Computed values

At the GW (G0W0 from HSE06) level, VNbS₅ in P2₁/m, No. 11 shows a theoretical band gap of 0.8 eV. At the hybrid DFT (HSE06) level, Al₃PAs₂ in Imm2, No. 44 (-1.5% (001) biaxial strain) shows a theoretical band gap of 2.0 eV. At the r2SCAN+SOC level, tetrataenite (FeNi) (ε_[100] = -1.5%, uniaxial) shows a theoretical band gap of 0.0 eV. Experiment gives Nb2Ca2O7 (phase not stated) a band gap of 4.3 eV (powder). According to hybrid DFT (HSE06), Nb₂Ca₂O₇ in C2/m, No. 12 has a theoretical band gap of 5.7 eV. At the DFT-PBEsol level, InCd₂AgSe₂S₂ in Fmm2, No. 42 (in the NaCd₂InSe₂S₂ lattice) shows a theoretical band gap of 0.2 eV. According to hybrid DFT (HSE06), Al₂In₃N₃Sb₂ in R3m, No. 160 has a theoretical band gap of 0.0 eV. At the hybrid DFT (HSE06) level, AlBAs₂ in P4̄m2, No. 115 (-3% (100) biaxial strain) shows a theoretical band gap of 0.7 eV. At the DFT-PBEsol level, CuMn in P4/mmm, No. 123 (remark: doubtful: it relaxed to a cell whose proportions differ from the given one's by over 8%) shows a theoretical band gap of 0.0 eV. According to hybrid DFT (HSE06), Pt5Cu in P4/mmm (on the lattice of Au5Cu) has a theoretical band gap of 0.0 eV. According to hybrid DFT (HSE06), GaAu₂BaGe in I4̄m2, No. 119 (-0.75% (110) biaxial strain) has a theoretical band gap of 0.0 eV. At the DFT (r2SCAN) level, ScPdSn in F-43m shows a theoretical band gap of 0.0 eV. At the HISS level, IrRuZrSi₂ in I4̄m2, No. 119 (in the ZrRuCoSi₂ lattice) shows a theoretical band gap of 0.0 eV.